Calculated properties

Within r2SCAN+rVV10, melt-quenched amorphous As₂₉Ge₁₀In₉Se₅₂ (remark: a learned potential made the glass) is found to have a site-averaged As Born charge of 1.01 e, a site-averaged Ge Born charge of 2.37 e, a site-averaged In Born charge of 3.02 e and a site-averaged Se Born charge of -1.55 e. Within r2SCAN with HSE06's shift, melt-quenched amorphous Si₁₅Se₈₅ (remark: a learned potential made the glass) is found to have a n (λ = 1550 nm) of 2.357. melt-quenched amorphous B₆₀N₃₂Si₈ (2.116 g/cc) was studied in r2SCAN+rVV10 (remark: a learned potential made the glass; this method failed its lab check; its conductivities tend to be low), where its 600 K thermal conductivity by the Allen-Feldman (AF) method equals 1.72 W/mK. Within r2SCAN+rVV10, amorphous Ti65Hf25Y10 oxide (remark: a learned potential made the glass) is found to have a harmonic specific heat at 100 K of 0.177 J g⁻¹ K⁻¹, a harmonic specific heat at 150 K of 0.280 J g⁻¹ K⁻¹, a harmonic specific heat at 200 K of 0.362 J g⁻¹ K⁻¹, a harmonic specific heat at 250 K of 0.423 J g⁻¹ K⁻¹, a harmonic specific heat at room temperature of 0.468 J g⁻¹ K⁻¹ and a harmonic specific heat at 400 K of 0.527 J g⁻¹ K⁻¹. Within r2SCAN+rVV10, melt-quenched amorphous 59SiO₂–41MgO (mol%) (remark: a learned potential made the glass; this method failed its lab check; its conductivities tend to be low) is found to have a thermal conductivity (Allen-Feldman, 300 K) of 1.02 W/mK and a coefficient of thermal diffusivity at room temperature of 0.485 mm²/s. melt-quenched amorphous Si₉₅N₅ (2.368 g/cc) was studied in r2SCAN+rVV10 (remark: a learned potential made the glass), where its harmonic specific heat at 500 K equals 0.832 J g⁻¹ K⁻¹ and its harmonic specific heat at 600 K equals 0.855 J g⁻¹ K⁻¹. melt-quenched amorphous H₄₉C₄₀B₁₁ (1.324 g/cc) was studied in r2SCAN+rVV10 (remark: a learned potential made the glass), where its hydrostatic pressure equals 0.9 GPa. Within DFT-r2SCAN, melt-quenched amorphous Si₀.₄₂Al₀.₃₅Y₀.₂₃O₁.₄₄₃N₀.₁₇₈ (remark: a learned potential made the glass) is found to have an energy of formation per atom of -2.975 eV/atom.